Simulation summary

r2SCAN meta-GGA run on Ca2YAu6 (C2/m) (remark: elastically unstable) finished: second-order elastic constant C11 = 132 GPa, second-order elastic constant C12 = 37.0 GPa, second-order elastic constant C13 = 80.7 GPa, second-order elastic constant C22 = 75.3 GPa, second-order elastic constant C23 = 52.1 GPa, second-order elastic constant C33 = 127 GPa
r²SCAN+rVV10 run on KGeAsTe3 (P21/m) finished: shortest Ge–Te bond length = 2.69 Å, shortest As–Te bond length = 2.74 Å, shortest K–Ge bond length = 3.46 Å